r2SCAN+rVV10 run on Cu3 In3 O8 in P-1, no. 2 finished: shear modulus = 51 GPa, Young's modulus = 133 GPa
r2SCAN meta-GGA run on K2Dy(CO3)(PO4) in P21/m finished: shear modulus = 9 GPa, Young's modulus = 26 GPa
r2SCAN meta-GGA run on Ag finished: shear modulus = 29 GPa, Young's modulus = 80 GPa; vs measured: shear modulus = 30.3 GPa (293 K, isotropic aggregate), Young's modulus = 83 GPa (bulk reference value)
r2SCAN meta-GGA run on Nb2 O7 Sr2 in P-1, no. 2 finished: shear modulus = 33 GPa, Young's modulus = 87 GPa
r2SCAN meta-GGA run on Os1 Ru3 in P63/mmc, no. 194 finished: shear modulus = 226 GPa, Young's modulus = 561 GPa
r2SCAN meta-GGA run on ZnAlAsS in Pmn21 finished: shear modulus = 40 GPa, Young's modulus = 101 GPa
r2SCAN+rVV10 run on Cd3 S1 Te2 in Cmc21, no. 36 finished: shear modulus = 14 GPa, Young's modulus = 39 GPa
r2SCAN meta-GGA run on Ca1 Li1 Mg1 N3 Si1 in C2/m, no. 12 finished: shear modulus = 72 GPa, Young's modulus = 178 GPa
DFT (PBEsol) run on ScTe in P63/mmc finished: shear modulus = 34 GPa, Young's modulus = 87 GPa
r2SCAN meta-GGA run on Co4 Mg1 Zn1 in F-43m, no. 216 finished: shear modulus = 61 GPa, Young's modulus = 161 GPa
r2SCAN meta-GGA run on Ge2 Pt1 Y1 in Immm, no. 71 finished: shear modulus = 59 GPa, Young's modulus = 152 GPa
r2SCAN meta-GGA run on Pt8 V1 in I4/mmm, no. 139 finished: shear modulus = 89 GPa, Young's modulus = 239 GPa
r2SCAN+U run on angelellite (Fe4O3(AsO4)2) in P-1 finished: shear modulus = 66 GPa, Young's modulus = 169 GPa
r2SCAN+U+rVV10 run on calcite-type VBO3 in R-3c, no. 167 finished: shear modulus = 98 GPa, Young's modulus = 254 GPa
r2SCAN meta-GGA run on B6 Mo5 in Cmmm, no. 65 finished: shear modulus = 204 GPa, Young's modulus = 505 GPa
r2SCAN+rVV10 run on FeB-type ZrGe finished: shear modulus = 78 GPa, Young's modulus = 196 GPa
r2SCAN+U run on Fe2 O5 Rb4 in C2/c, no. 15 finished: shear modulus = 16 GPa, Young's modulus = 42 GPa
r2SCAN meta-GGA run on Hf1 N5 Y4 in I4, no. 79 finished: shear modulus = 138 GPa, Young's modulus = 331 GPa
r2SCAN meta-GGA run on TbNiGe in Pnma finished: shear modulus = 61 GPa, Young's modulus = 155 GPa
r2SCAN meta-GGA run on Al1 B8 Nb3 in P6/mmm, no. 191 finished: shear modulus = 168.2 GPa, Young's modulus = 414 GPa
r2SCAN meta-GGA run on F1 O1 Ti1 in P4/mmm, no. 123 finished: shear modulus = 104 GPa, Young's modulus = 266 GPa
r2SCAN meta-GGA run on Be1 S4 Zn3 in P-43m, no. 215 finished: shear modulus = 42 GPa, Young's modulus = 107 GPa
r2SCAN meta-GGA run on C1 Ga1 Sc2 in P63/mmc, no. 194 finished: shear modulus = 56 GPa, Young's modulus = 139 GPa
r2SCAN meta-GGA run on Sc3HfN4 in Pm-3m finished: shear modulus = 184 GPa, Young's modulus = 437 GPa